DFT results

## HfSiO4 (I41/amd), Pb on Hf's site
DFT (r2SCAN) results
lead Bader net charge at a total defect charge of 0: 2.37 e
lead Bader net charge at a total defect charge of -1: 1.92 e
lead Bader net charge at a total defect charge of -2: 1.51 e